Task: estimate the TPSS result for WO3 in P21/c.
Answer: theoretical E_gap 1.9 eV
Measurements on WO3 (phase not stated) find a band gap of 2.6 eV (direct).

Q: What does GW (G₀W₀@PBE) give for tetragonal SnSi₇ in P4̄m2?
A: The theoretical E_gap is 0.8 eV.

Q: What does mBEEF give for C14 TaCo2 in P63/mmc (+0.5% biaxial strain in the (0001) plane)?
A: The theoretical E_gap is 0.0 eV.

Task: estimate the PBEsol+DMFT result for MnRuIr4 in P2/m.
Answer: theoretical E_gap 0.0 eV